| Formula | Symmetry | System | Theory | Remark | Result |
|---|---|---|---|---|---|
| 2H-BaNiO3 | P63/mmc | Rh substituting for Ni, 1 in 6 | OFR2 | doubtful: it includes the strain energy of another functional's geometry | substitutional energy 0.67 eV |
| CaLaPTe(11$\bar{2}$0) surface | R3m | 19.5 Å film | HSE06 | - | electron affinity 3.03 eV |
| 1T-VS2 | P-3m1 | Sn substituting for V, 1 in 9 | r2SCAN+D3(BJ) | doubtful | total spin magnetic moment of the cell 8.003 μ_B |
| Ti$_{2}$F$_{3}$I$_{3}$ | Amm2 | - | PBEsol+DMFT | - | maximum PM-phase persistent d-shell moment 0.505 μ_B; maximum equal-time d-shell moment 1.388 μ_B |
| Y$_{2}$IrPd$_{3}$Ga$_{4}$ | P$\bar{4}$m2 | - | r²SCAN | - | mean density of states in a window of roughly ±0.4 eV centred on E$_{F}$ 0.518 states/eV per atom |
| Na$_{2}$Be$_{5}$Zn$_{3}$P$_{6}$ | Cm | - | PBEsol | - | average distance between Be and its 3 nearest neighbours 2.269 angstrom; average distance between Zn and its 3 nearest neighbours 2.290 angstrom |
| IrIn$_{2}$O$_{6}$(001) surface | Pnnm | 17.4 Å film | r²SCAN | - | ⟨d$_{NN}$⟩ 1.961 angstrom; height difference between the highest and lowest nuclei in the film 15.89 angstrom; shortest nearest-neighbor distance 1.870 angstrom |
| Sr$_{2}$Pt$_{3}$GaSi$_{4}$ | C222 | Si-site Ge (site 1 of 3), 1 in 12 | PBEsol | - | substitutional energy 0.41 eV |
| PdNiF$_{6}$(11$\bar{2}$0) surface | R$\bar{3}$ | 9.8 Å film | SevenNet-l3i5 (machine-learned potential) | - | surface energy γ 0.62 J/m2 |
| Cs$_{8}$S$_{2}$TeSe | C2/m | - | mBEEF | - | E$_{form}$ -1.20 eV/atom |
| HfCo2B2 | I4/mmm | - | PBEsol | without LO-TO splitting | highest optical phonon frequency at Γ 587 cm-1 |
| MgYSc$_{2}$O | P4/mmm | neutral native Sc interstitial, 30-atom cell, from the pure elements | vdW-DF2 | doubtful: it includes the strain energy of another functional's geometry | ΔE$_{f}$ 4.06 eV |
| Ti$_{4}$N | Pm$\bar{3}$m | neutral N vacancy, 35-atom cell, N-rich | HSE06 | doubtful: it includes the strain energy of another functional's geometry | ΔE$_{f}$ 4.39 eV |
| Bi$_{2}$Si$_{3}$O$_{9}$ | P6$_{3}$/m | Bi-site Sr, 1 in 4 | MN15-L | - | total spin magnetic moment of the cell 1 μ_B; largest on-site spin moment 0.280 μ_B |
| WMo$_{3}$S$_{4}$Se$_{4}$ | Pmm2 | - | HSE06 | - | calculated largest energy gap near the Fermi level 1.335 eV; calculated E$_{LUMO}$ − E$_{HOMO}$ 1.335 eV |
| VZn5Pt3 | Imm2 | - | MACE-MPA-0 (machine-learned potential) | - | bulk modulus K 146 GPa |